Computed values

[r²SCAN] V2Ta2TiB6 (space group Cmmm, no. 65): Bader volume averaged over Ti sites = 8.2 Å³, Bader volume averaged over Ta sites = 12.6 Å³, Bader volume averaged over V sites = 9.4 Å³, Bader volume averaged over B sites = 9.1 Å³
[r²SCAN] Al6AgTi (space group P-6m2, no. 187): Bader volume averaged over Ti sites = 12.3 Å³, Bader volume averaged over Ag sites = 21.3 Å³, Bader volume averaged over Al sites = 16.1 Å³
[r²SCAN] TaNb2Sn (space group Ama2): Bader volume averaged over Ta sites = 18.3 Å³, Bader volume averaged over Nb sites = 17.1 Å³, Bader volume averaged over Sn sites = 21.9 Å³
[r²SCAN] Ir4Nb3Mg (space group P4/mmm, no. 123): Bader volume averaged over Mg sites = 5.0 Å³, Bader volume averaged over Nb sites = 12.5 Å³, Bader volume averaged over Ir sites = 20.8 Å³